Calculated properties

With PBEsol, we obtain for the (112̄0) surface plane of BaIrAlO₆ (barium iridium aluminum oxide) (space group P312, no. 149) (5.1 Å film) an electron affinity of 5.17 eV.

Calculations on B substituting for O in CaRh3O4 (space group Pm-3n) (1 in 16) with HSE06 yield a density of states within about 0.4 eV of the Fermi level of 0.413 states/eV per atom.

Calculations on ordered In₀.₂₅Al₀.₇₅P (space group Pm, no. 6) with HSE06 yield a calculated widest gap near the Fermi level of 2.270 eV and a calculated gap between filled and empty levels of 2.270 eV.

With Stillinger-Weber (force field), we obtain for ordered Cd₀.₅Zn₀.₅S (space group Pmc2₁, no. 26) a volume of 22.2 Å³/atom.

With MACE-MPA-0 (machine-learned potential), we obtain for the point defect Vac_{Ni}⁰ (4-fold site) in CoNi₅S₈ (cobalt nickel sulfide) (space group I4̄m2, no. 119) (28-atom cell, from the pure elements) a formation energy of 1.32 eV.

Calculations on Ba₂BiCa₂SSb (space group I4mm, no. 107) with SevenNet-0 (machine-learned potential) yield an elastic constant C44 of 8.59 GPa, a Poisson's ratio (Hill average) of 0.299, a longitudinal speed of sound in a polycrystal of 3.195 km/s, a transverse speed of sound in a polycrystal of 1.712 km/s and an elastic Debye temperature of 171.7 K.

With r²SCAN, we obtain for the (1 0 0) surface plane of MnAlGe (manganese aluminum germanide) (space group Pnma, no. 62) (9.3 Å film) a net magnetic moment of 0.95 μB/atom.

Calculations on the (0 0 1) surface plane of NbRh₈ intermetallic (space group I4/mmm, no. 139) (5.7 Å film) with r²SCAN yield a work function of 4.77 eV.

Calculations on Ti4AgGa3 (space group P4/mmm) with r²SCAN yield a lattice constant a of 2.811 Å, a lattice constant c of 15.99 Å, a density of 6.687 g/cm³, a mean distance to the nearest neighbour of 2.780 Å and a mean distance from Ag to its 12 nearest neighbours of 2.881 Å.

Calculations on Zr3TiSe8 (space group P-3m1) with OFR2 (remark: doubtful: it includes the strain energy of another functional's geometry) yield a formation energy of -1.39 eV/atom.

Calculations on the point defect Vac_{Ge}⁰ (site 3 of 8) in Sn₃Ge₄ (tin germanide) (space group Cm, no. 8) (42-atom cell, Ge-rich) with r²SCAN+D3(BJ)+SOC (remark: doubtful: it includes the strain energy of another functional's geometry) yield a formation energy of 1.96 eV.

With mBEEF, we obtain for the (10-10) surface of Ru2RhAl3 (space group P-3m1) (18.2 Å film) a work function of 4.53 eV.